DFT results

When Ho1 Zn3 (space group Pnma, No. 62) is calculated with DFT-r2SCAN, the Drude plasma energy is 3.8 eV, the rms Fermi velocity is 0.50 ×10⁶ m/s, the spin-summed density of states at the Fermi energy is 0.40 per eV per atom, the λ is 0.42, the transport EPC parameter is 0.43 and the phonon energy at which the cumulative transport electron-phonon coupling reaches half its total is 11 meV. We ran DFT-r2SCAN on ordered TiGe₀.₅Si₀.₅ (space group Amm2, No. 38) and found that its a-axis plasma energy is 2.8 eV, its b-axis plasma energy is 2.5 eV and its Drude plasma energy ħω_p in the c direction is 2.5 eV. When Sc4RhPd3 (space group P4/mmm) is calculated with DFT-r2SCAN, the Drude plasma energy is 5.9 eV, the rms Fermi velocity is 0.62 ×10⁶ m/s, the spin-summed density of states at the Fermi energy is 0.61 per eV per atom, the λ is 0.35, the transport EPC parameter is 0.41 and the phonon energy at which the cumulative transport electron-phonon coupling reaches half its total is 9.6 meV. We ran PBEsol with spin–orbit coupling on Bi2 Co1 Hf6 (space group P6̄2m, No. 189) and found that its a-axis plasma energy is 1.7 eV and its Drude plasma energy ħω_p in the c direction is 5.0 eV. We ran DFT-r2SCAN on Ge1 Nb2 (space group I4/mcm, No. 140) and found that its Drude plasma energy is 3.3 eV, its rms Fermi velocity is 0.33 ×10⁶ m/s, its logarithmic average phonon frequency ω_log is 16 meV, its λ-weighted rms phonon frequency √⟨ω²⟩ is 19 meV, its λ⟨(ħω)²⟩ is 250 meV² and its phonon energy at which the cumulative electron-phonon coupling λ(ω) reaches half its total is 16 meV. When Ag2 Al7 Y3 (space group R3̄m, No. 166) is calculated with DFT-r2SCAN, the Drude plasma energy is 3.6 eV, the rms Fermi velocity is 0.53 ×10⁶ m/s, the logarithmic average phonon frequency ω_log is 20 meV, the λ-weighted rms phonon frequency √⟨ω²⟩ is 24 meV, the λ⟨(ħω)²⟩ is 140 meV² and the phonon energy at which the cumulative electron-phonon coupling λ(ω) reaches half its total is 20 meV. When Ho1 Ir1 Sn1 (space group P6̄2m, No. 189) is calculated with DFT-r2SCAN, the Drude plasma energy is 3.5 eV, the rms Fermi velocity is 0.37 ×10⁶ m/s, the spin-summed density of states at the Fermi energy is 0.73 per eV per atom, the λ is 0.72, the transport EPC parameter is 0.78 and the phonon energy at which the cumulative transport electron-phonon coupling reaches half its total is 10 meV. When Ca3 Ni7 Zn2 (space group R3̄m, No. 166) is calculated with DFT-r2SCAN, the Drude plasma energy is 2.7 eV, the rms Fermi velocity is 0.24 ×10⁶ m/s, the logarithmic average phonon frequency ω_log is 18 meV, the λ-weighted rms phonon frequency √⟨ω²⟩ is 20 meV, the λ⟨(ħω)²⟩ is 86 meV² and the phonon energy at which the cumulative electron-phonon coupling λ(ω) reaches half its total is 18 meV. We ran DFT-r2SCAN on alpha-moly disilicide and found that its Drude plasma energy is 2.3 eV, its rms Fermi velocity is 0.63 ×10⁶ m/s, its logarithmic average phonon frequency ω_log is 29 meV, its λ-weighted rms phonon frequency √⟨ω²⟩ is 36 meV, its λ⟨(ħω)²⟩ is 100 meV² and its phonon energy at which the cumulative electron-phonon coupling λ(ω) reaches half its total is 34 meV. We ran DFT-r2SCAN on As1 Sc4 Te3 (space group Cmmm, No. 65) and found that its a-axis plasma energy is 2.5 eV, its b-axis plasma energy is 3.0 eV and its Drude plasma energy ħω_p in the c direction is 3.3 eV. When NdPt (space group Cmcm) is calculated with DFT-r2SCAN, the Drude plasma energy is 5.3 eV, the rms Fermi velocity is 0.64 ×10⁶ m/s, the spin-summed density of states at the Fermi energy is 0.62 per eV per atom, the λ is 0.35, the transport EPC parameter is 0.34 and the phonon energy at which the cumulative transport electron-phonon coupling reaches half its total is 9.9 meV. We ran DFT-r2SCAN on As2 Ba1 Cu2 (space group I4/mmm, No. 139) and found that its a-axis plasma energy is 4.7 eV and its Drude plasma energy ħω_p in the c direction is 3.3 eV. We ran DFT-r2SCAN on Ge2 Ni1 Y1 (space group Cmcm, No. 63) and found that its a-axis plasma energy is 5.1 eV, its b-axis plasma energy is 3.6 eV and its Drude plasma energy ħω_p in the c direction is 5.0 eV. We ran PBEsol with spin–orbit coupling on Ca2Au6Ge3 (space group P-62m) and found that its Drude plasma energy is 3.4 eV, its rms Fermi velocity is 0.51 ×10⁶ m/s, its spin-summed density of states at the Fermi energy is 0.35 per eV per atom, its λ is 0.67, its transport EPC parameter is 0.66 and its phonon energy at which the cumulative transport electron-phonon coupling reaches half its total is 5.7 meV. We ran DFT-PBEsol on Ge2 Rh4 Y1 (space group Pnma, No. 62) and found that its a-axis plasma energy is 1.4 eV, its b-axis plasma energy is 2.7 eV and its Drude plasma energy ħω_p in the c direction is 1.6 eV. When Sc8CN3 (space group R-3m) is calculated with DFT-r2SCAN, the Drude plasma energy is 3.3 eV, the rms Fermi velocity is 0.35 ×10⁶ m/s, the logarithmic average phonon frequency ω_log is 33 meV, the λ-weighted rms phonon frequency √⟨ω²⟩ is 39 meV, the λ⟨(ħω)²⟩ is 400 meV² and the phonon energy at which the cumulative electron-phonon coupling λ(ω) reaches half its total is 33 meV.